Q: What does rev-vdW-DF2 give for the reaction Co(tmeda)Cl* → CoCl* + tmeda* on Co/Si-terminated CoSi2(110) (tmeda: tetramethylethylenediamine) (remark: DFT didn't follow the whole path)?
A: The TS Co···N distance (bond cleavage) is 2.73 Å, the absolute value of the transition-state imaginary frequency, frozen slab is 74 cm⁻¹, the net adsorbate charge at the transition state from Bader analysis is -0.30 e and the E_ZPE(TS) − E_ZPE(IS) is -0.03 eV.

Q: What does PBEsol on HSE06 geometries give for a pair made of a substitutional Si impurity at the Hf site and a substitutional Ti impurity at the Hf site in m-hafnium(IV) oxide (charge -1, spin 1/2, about C1 symmetry, nucleus: Ti with 7 O at 2.01 to 2.33 Å and 1 Si at 2.83 Å, part of the defect and with the most spin) (remark: transition-metal guests' couplings missed their lab check; the orbital term is left out, and may be large)?
A: The axial component of the ⁴⁷Ti hyperfine tensor, (A∥ − a_iso)/2 is 13.9 MHz.

Q: What does ωB97M-V/C-PCM//B3LYP-D4 with no outer waters and a literature proton hydration energy give for the aqueous half-reaction [TiF(H2O)5]³⁺ + e⁻ → [TiF(H2O)5]²⁺ (remark: the same calculation in ωB97M-V/SMD missed its lab check)?
A: The standard reduction potential on the SHE scale is 2.58 V.

Task: estimate the optB88-vdW//rev-vdW-DF2 result for the reaction Ni(CH2CHCH2)(Cp)* → Ni(Cp)* + CH2CHCH2* on Al/Ni-terminated NiAl(110) precovered with 4.3 C2H5 per nm² (0.94 nm² cell) (remark: the same calculation in rev-vdW-DF2 missed its lab check on clean surfaces' barriers; the layer rearranges into a higher form than its reference, and a lower one may exist; DFT didn't follow the whole path).
Answer: intrinsic activation energy of the surface step, from the adsorbed reactant 1.87 eV and transition-state energy referenced to the vapour-phase reactant 1.42 eV